Pd3Ag3Sn2 [Pmm2]
functional: DFT-PBE
volume per atom: 17.7 Å3/atom

Cd4S2SeTe [Cm], -1.5% uniaxial strain along [010]
functional: Stillinger-Weber (force field)
volume per atom: 27.5 Å3/atom